DFT results

r2SCAN meta-GGA run on CrRu3 (Imm2) finished: dNN(Cr–Ru) = 2.61 Å, Ru–Ru nearest-neighbor distance = 2.63 Å
r2SCAN meta-GGA run on VNi7As2 (I4/mmm) finished: dNN(Ni–As) = 2.35 Å, Ni–Ni nearest-neighbor distance = 2.49 Å, dNN(V–Ni) = 2.49 Å
r2SCAN meta-GGA run on β-brass (CuZn) (Pm-3m) finished: dNN(Cu–Zn) = 2.53 Å
r2SCAN meta-GGA run on Hf3Ti4TaN8 (R-3m) finished: dNN(Ti–N) = 2.16 Å, dNN(Ta–N) = 2.20 Å, dNN(Hf–N) = 2.21 Å
r2SCAN+U+rVV10 run on Cs2MoBr2F4 (I4/mmm) finished: dNN(Mo–F) = 1.94 Å, dNN(Mo–Br) = 2.59 Å, dNN(Cs–F) = 3.39 Å
r2SCAN+rVV10 run on C12H21NO2 (Cc) finished: dNN(H–O) = 0.98 Å, dNN(C–H) = 1.09 Å, dNN(C–N) = 1.16 Å, dNN(C–O) = 1.43 Å, C–C nearest-neighbor distance = 1.46 Å
r2SCAN meta-GGA run on MgGaSb (Pnma) finished: dNN(Ga–Sb) = 2.88 Å, dNN(Mg–Sb) = 2.88 Å
r2SCAN meta-GGA run on Au6Zn5 (Immm) finished: dNN(Au–Zn) = 2.62 Å
r2SCAN meta-GGA run on Mg2MoNi9 (R3m) finished: Ni–Ni nearest-neighbor distance = 2.41 Å, dNN(Mo–Ni) = 2.52 Å, dNN(Mg–Ni) = 2.55 Å
r2SCAN meta-GGA run on Fe4GaGe3 (R3) finished: dNN(Fe–Ge) = 2.35 Å, dNN(Fe–Ga) = 2.45 Å
r2SCAN+rVV10 run on Na2Sc2ZrSe6 (C2/m) finished: dNN(Zr–Se) = 2.69 Å, dNN(Sc–Se) = 2.71 Å, dNN(Na–Se) = 2.95 Å
r2SCAN meta-GGA run on CaSb2O4 (P4_2/mbc) finished: dNN(Sb–O) = 1.91 Å, dNN(Ca–O) = 2.28 Å
r2SCAN meta-GGA run on ScTa2Ir9 (P4/mmm) finished: dNN(Ta–Ir) = 2.70 Å, Ir–Ir nearest-neighbor distance = 2.74 Å, dNN(Sc–Ir) = 2.76 Å
r2SCAN meta-GGA run on K2(O2)Cl (I4/mmm) finished: O–O nearest-neighbor distance = 1.33 Å, dNN(K–O) = 2.86 Å, dNN(K–Cl) = 3.22 Å
r2SCAN meta-GGA run on FeNiRh2 (I4/mmm) finished: dNN(Fe–Rh) = 2.58 Å, dNN(Ni–Rh) = 2.58 Å
r2SCAN meta-GGA run on ZrTiRu (Cmcm) finished: dNN(Ti–Ru) = 2.62 Å, dNN(Zr–Ru) = 2.81 Å
r2SCAN meta-GGA run on Y4FeSb (C2/c) finished: dNN(Y–Fe) = 2.87 Å, dNN(Y–Sb) = 3.20 Å
r2SCAN meta-GGA run on La5Pd2Ga (I4/mcm) finished: Pd–Pd nearest-neighbor distance = 3.00 Å, dNN(La–Pd) = 3.11 Å, dNN(La–Ga) = 3.38 Å
r2SCAN+U+rVV10 run on MgCo5MnO12 (P1) finished: dNN(Co–O) = 1.83 Å, dNN(Mn–O) = 1.86 Å, dNN(Mg–O) = 2.09 Å
r2SCAN meta-GGA run on ZnIrTaO6 (P4_2nm) finished: dNN(Ir–O) = 1.91 Å, dNN(Ta–O) = 1.97 Å, dNN(Zn–O) = 2.03 Å
r2SCAN meta-GGA run on Mg2Pd3As2 (C2/m) finished: dNN(Pd–As) = 2.47 Å, dNN(Mg–Pd) = 2.80 Å
r2SCAN meta-GGA run on HoCr2Si2 (I4/mmm) finished: Si–Si nearest-neighbor distance = 2.37 Å, dNN(Cr–Si) = 2.47 Å, dNN(Ho–Si) = 3.04 Å
r2SCAN+U+rVV10 run on KTlMn2Cl6 (C2/c) finished: dNN(Mn–Cl) = 2.33 Å, dNN(K–Cl) = 2.98 Å, dNN(Tl–Cl) = 3.10 Å
r2SCAN+rVV10 run on C4H11AuBIN2 (P-1) finished: dNN(H–C) = 1.09 Å, dNN(N–C) = 1.16 Å, dNN(H–B) = 1.21 Å, dNN(Au–C) = 1.97 Å, dNN(Au–I) = 2.58 Å